{"compound": "gas-phase electron-impact dissociative ionization e + V(SH)4 → V(SH)3⁺ + SH + 2e", "method": "PBE0-D3(BJ)//ωB97X-D3(BJ)", "remark": "not checked against measurements", "thermochemical threshold energy at 0 K [eV]": 10.83}
{"compound": "the gas-phase dissociative electron attachment e⁻ + Al(SiMe3)Cl2 → Al(SiMe3)Cl⁻ + Cl", "method": "PBE0-D3(BJ)//ωB97X-D3(BJ)", "remark": "not checked against measurements", "thermochemical threshold energy at 0 K [eV]": 3.48}